DFT results

Within HSE06, Nb replacing Hf neighboring S replacing O in monoclinic hafnia [P21/c, No. 14] (charge 0, spin 1/2, on the O site with 3 Hf at a mean 2.08 Å, about C1 symmetry, nucleus: O with 2 Hf at 2.07 to 2.08 Å and 1 Nb at 2.09 Å, 2.09 Å from the atom with the most spin) (remark: the sign means little, as η is near 1) is found to have an electric quadrupole interaction constant eQV_zz/h of O-17 of 2.36 MHz and an asymmetry parameter η of 0.96.
Within DD-PBE0 on HSE06 geometries, N on O's site next to N on O's site in monoclinic ZrO2 [P21/c] (charge +3, spin 1/2, on the O site with 3 Zr at a mean 2.09 Å and the O site with 3 Zr at a mean 2.09 Å, about C1 symmetry, nucleus: O with 4 Zr at 2.15 to 2.27 Å, 2.99 Å from the atom with the most spin) (remark: the sign means little, as η is near 1) is found to have an electric quadrupole interaction constant eQV_zz/h of O-17 of -0.52 MHz.
Pt replacing Hf in HZO [Pc, No. 7] (polar orthorhombic phase, Hf and Zr in alternate (001) planes, charge -1, spin 1/2, about C1 symmetry, nucleus: O with 2 Zr at 2.06 to 2.16 Å and 1 Hf at 2.10 Å, 2.63 Å from the atom with the most spin) was studied in r2SCAN on HSE06 geometries, where its electric quadrupole interaction constant eQV_zz/h of O-17 equals -1.55 MHz and its spin-up minus spin-down electron count in the atom's Voronoi cell equals 0.050 electrons.
Ca on Al's site next to interstitial Cu in alpha-Al2O3 [R-3c] (charge +2, spin 1, about C1 symmetry, nucleus: O with 1 Cu at 1.92 Å and 4 Al at 1.93 to 2.13 Å, 1.92 Å from the atom with the most spin) was studied in r2SCAN on HSE06 geometries, where its electric quadrupole interaction constant eQV_zz/h of O-17 equals -3.28 MHz and its spin-up minus spin-down electron count in the atom's Voronoi cell equals 0.157 electrons.
Within r2SCAN on HSE06 geometries, Hf replacing Si neighboring S replacing O in alpha-quartz silica (charge +1, spin 1/2, about C1 symmetry, nucleus: O with 1 Si at 1.61 Å and 1 Hf at 1.89 Å, 2.9 Å from the atom with the most spin) is found to have an electric quadrupole interaction constant eQV_zz/h of O-17 of -2.67 MHz and a spin-up minus spin-down electron count in the atom's Voronoi cell of 0.020 electrons.
Ga on Mg's site next to Ga on Mg's site in MgO [Fm-3m] (charge +1, spin 1/2, about C2v symmetry, nucleus: O with 1 Ga at 2.07 Å and 5 Mg at 2.09 to 2.13 Å, 2.07 Å from the atom with the most spin, mean of 2 alike) was studied in r2SCAN on HSE06 geometries (remark: this charge is never the stable one), where its electric quadrupole interaction constant eQV_zz/h of O-17 equals -1.76 MHz and its spin-up minus spin-down electron count in the atom's Voronoi cell equals 0.066 electrons.